A surface In atom (bonded to 3 P, and to O of the adsorbate; 0.5 Å below the adsorbate-free surface's top heavy atom) beside intact adsorbed HCOOH on bare InP (110) substrate (coverage 0.68 per nm²) was studied in r2SCAN ΔSCF on r2SCAN+rVV10 geometries (remark: its lab check passed, but had no case like this), where its In 3d5/2 binding energy shift relative to the substrate peak equals 0.14 eV, its initial-state In 3d5/2 chemical shift referenced to the substrate signal equals -0.13 eV and its final-state (screening) contribution to the In 3d5/2 binding energy shift from the substrate line equals 0.27 eV.
A surface In atom (bonded to 5 O; 1.5 Å below the adsorbate-free surface's top heavy atom) beside the adsorbed product of the step O-InMe2* + H2O2 → O-InMe(OMe)* + H2O (earlier: InMe3 binds at O-H and loses Me as CH4) on OH-terminated bixbyite In₂O₃(111) with a bridging OH density of 3.4 nm⁻² (coverage 0.56 per nm²) was studied in PBEsol ΔSCF on r2SCAN+rVV10 geometries (remark: its lab check passed, but had no case like this; the product may have lower forms), where its In 3d5/2 binding energy shift relative to the substrate peak equals 0.49 eV.